compound  system  functional  remark  r$_{min}$(H–Y), charge state q = -5 [Å]  Δr(H) from the lattice site, q = -5 [Å]
rhombohedral yttrium oxyfluoride  $\mathrm{H_{O}}$  DD-RSH-CAM  this charge state isn't settled  2.23  1.83